First-principles data

CF₂/Si(111):F, with each top-layer Si bonded to a single F, intact molecule, surface coverage 0.87 nm^-2; r²SCAN+rVV10 (remark: an idealized termination; at best metastable, as a reacted form is lower in r2SCAN+rVV10); shortest adsorbate-surface C(ads)···F(surf) contact (non-bonded): 2.46 Å; largest change in d(C–F) from the free to the adsorbed molecule: -0.009 Å